First-principles data

SnGeSeTe [Pmn21], Bi substituting for Sn, under -3% of biaxial strain in the (010) plane (on the ordered crystal's own axes), 12.5% Bi / rev-vdW-DF2 / a 4.076 Å / unit cell dimension b 11.91 Å / c 4.337 Å / average bond length at the dopant site (5 nearest neighbors) 2.936 Å / per-atom volume change ΔV/V_0 -0.815 %
Sc4Ir7Si6 [No. 229], substitutional hafnium impurity at the scandium site, substitution level 1/8 / DFT (r2SCAN) / a 8.024 Å / average bond length at the dopant site (12 nearest neighbors) 2.864 Å / per-atom volume change ΔV/V_0 0.024 %
TaMo3Se8, substitutional vanadium impurity at the molybdenum site (site 2 of 3) in a sheet, substitution level 1/9 / DFT (r2SCAN) / a 3.367 Å / unit cell dimension b 11.67 Å / vertical height h between the lowest and highest atoms 3.351 Å / average bond length at the dopant site (6 nearest neighbors) 2.484 Å / areal strain based on area per atom 0.007 %
Al5PAs4 [No. 8] / DFT (PBE) / a 6.961 Å / unit cell dimension b 20.11 Å / c 4.019 Å
PbRu3O8 [No. 12], substitutional antimony impurity at the ruthenium site (site 2 of 2), substitution level 1/6 / DFT (PBEsol) / a 9.115 Å / unit cell dimension b 6.464 Å / c 4.701 Å / average bond length at the dopant site (6 nearest neighbors) 1.996 Å / per-atom volume change ΔV/V_0 2.122 %
sodium bismuth sulfide [No. 166] / DFT (PBEsol) / a 4.014 Å / c 20.17 Å / crystallographic density D_x 5.241 g/cm3 / avg. NN distance r_NN 2.841 Å / smallest interatomic separation 2.819 Å
AlB2N3 [Cm] / DFT (PBE) / a 5.832 Å / unit cell dimension b 2.640 Å / c 7.060 Å
PbCaTa2O6 [No. 121], substitutional nitrogen impurity at the oxygen site (2-fold site), with 16.7% nitrogen / DFT (PBE) / a 5.620 Å / c 8.291 Å / average bond length at the dopant site (2 nearest neighbors) 1.995 Å / per-atom volume change ΔV/V_0 -0.692 %
PtPd2Bi3 [R-3c] / DFT (PBEsol) / a 7.447 Å / c 16.70 Å / crystallographic density D_x 12.86 g/cm3 / avg. NN distance r_NN 2.810 Å / avg. distance from Pt to its 8 NNs 2.833 Å
Y6GaB2Pb [No. 123] / DFT (LDA) / a 4.896 Å / c 9.795 Å / crystallographic density D_x 5.884 g/cm3 / avg. NN distance r_NN 2.642 Å / avg. distance from B to its 6 NNs 2.449 Å
zinc-blende gallium antimonide / DFT (PBEsol) / a 6.111 Å / crystallographic density D_x 5.573 g/cm3 / avg. NN distance r_NN 2.646 Å / smallest interatomic separation 2.646 Å [measured: a = 6.095 Å (298 K), density 5.62 g/cm³ (298 K)]
Ge2As2Te5 [No. 164] / rev-vdW-DF2 / a 4.145 Å / c 16.71 Å [measured: a = 4.084, c = 17.01 Å (trigonal)]
Sn3GeO8 [Pmmm], Bi substituting for Sn (site 3 of 3), 1 in 6 / DFT (PBEsol) / a 3.183 Å / unit cell dimension b 6.672 Å / c 6.760 Å / average bond length at the dopant site (6 nearest neighbors) 2.173 Å / per-atom volume change ΔV/V_0 3.482 %
PbGe3Te4 [No. 8] / DFT (PBEsol) / a 12.16 Å / unit cell dimension b 8.543 Å / c 4.303 Å
TiSnSe4 [P2/m], P substituting for Se (next to 1 Sn and 2 Ti), 1 in 16 / r²SCAN+D3(BJ) / a 5.765 Å / unit cell dimension b 3.705 Å / c 6.724 Å / average bond length at the dopant site (3 nearest neighbors) 2.512 Å / per-atom volume change ΔV/V_0 -1.192 %
LiCdPtSn [No. 216] / DFT (r2SCAN) / a 6.545 Å / crystallographic density D_x 10.26 g/cm3 / avg. NN distance r_NN 2.834 Å / smallest interatomic separation 2.834 Å
wurtzite boron nitride / DFT (PBEsol) / a 2.540 Å / c 4.202 Å [measured: a = 2.55 Å (wurtzite, 300 K)]
InGaAl5As7 [No. 1] / DFT (PBE) / a 4.099 Å / unit cell dimension b 9.160 Å / c 10.04 Å
SrCu2O3 [No. 65], substitutional nitrogen impurity at the oxygen site (3-fold site), with 8.33% nitrogen / DFT (PBEsol) / a 3.902 Å / unit cell dimension b 11.45 Å / c 3.523 Å / average bond length at the dopant site (3 nearest neighbors) 1.880 Å / per-atom volume change ΔV/V_0 0.273 %
ZrSnS2Se2 [No. 6] / PBE+D3(BJ) / a 5.942 Å / unit cell dimension b 3.697 Å / c 6.568 Å / crystallographic density D_x 4.973 g/cm3 / avg. NN distance r_NN 2.585 Å / lattice angle β of the conventional cell 91.35 degrees
Ru2Pt [No. 12] / DFT (PBEsol) / a 9.918 Å / unit cell dimension b 2.711 Å / c 6.384 Å / crystallographic density D_x 15.86 g/cm3 / avg. NN distance r_NN 2.613 Å / lattice angle β of the conventional cell 104.3 degrees
rhodium(III) sulfide [No. 167] / DFT (PBE) / a 6.006 Å / c 15.88 Å / crystallographic density D_x 6.063 g/cm3 / avg. NN distance r_NN 2.361 Å / smallest interatomic separation 2.361 Å [measured: Rh2S3 (Pbcn): density 6.4 g/cm³ (298 K)]
lead(IV) sulfide [No. 140] / DFT (PBEsol) / a 6.071 Å / c 7.467 Å / crystallographic density D_x 6.548 g/cm3 / avg. NN distance r_NN 2.404 Å / smallest interatomic separation 2.080 Å
Pb3ZrTi2O9 [P4mm] / DFT (PBEsol) / a 3.954 Å / c 12.59 Å